Computed values

Calculations on Mg5ZnO6 [Cmmm] (at 2.5 GPa) with PBEsol yield a static permittivity of 11.1.
Calculations on InGaMgO4 [R3m] with HSEsol yield a theoretical band gap of 3.37 eV.
In experiments on MgO (Fm-3m), the band gap is 7.77 eV. With LDA, we obtain for wurtzite MgO [P63mc] a theoretical smallest direct gap of 3.229 eV.
With PBE+D2, we obtain for NaNbO3 [R3m] a mean electronic relative permittivity of 5.131, a long-wavelength refractive index (mean over directions) of 2.265 and a birefringence (extraordinary less ordinary index) of -0.107.
Calculations on Ba3NiTa2O9 [P-3m1] with PBEsol yield a largest spin moment on one atom of 1.577 μB.
Experimentally, unstrained CsGeI3 (R3m) has a band gap of 1.6 eV. Calculations on CsGeI3 [R3m] (+1% biaxial strain in the (11-20) plane, other dimensions held) with HSE06@PBE yield a theoretical smallest direct gap of 1.139 eV.
With CHGNet 0.3.0 (machine-learned potential), we obtain for TiBiSc2O6 [R3] a lowest optical phonon at the zone centre (negative if imaginary) of 92.80 cm⁻¹.
With PBEsol, we obtain for TeMoN3F3 [Cm] (remark: doubtful) a volume of 20.8 Å³ per atom.